Computed values

initially bare Si(111), with adatoms and rest atoms (2×2), then modified (added H: 1.3 per nm²), recoil ejection of SiH from the surface, kick along the outward normal to the group SiH as a whole, which has 3 Si-Si bonds to the surface and whose Si lies 1.49 Å below the highest atom, 1.54 nm² cell at 0 K, one trajectory after a recoil of 9.114 eV by r²SCAN molecular dynamics => normal kinetic energy of SiH at 96.69 fs 0.44 eV